First-principles data

| Formula | Space group | Case | Method | Density of states within about 0.2 eV of the Fermi level [states/eV per atom] |
|---|---|---|---|---|
| In5N2P2As | R3m | +1.6% biaxial strain in the (0001) plane | r2SCAN+SOC | 0.068 |